## cubic Ge(111) covered by W(111) [Pm-3n]
r2SCAN+rVV10 results
remark: this method failed a lab check: work of separation
work of separation: 3.86 J/m²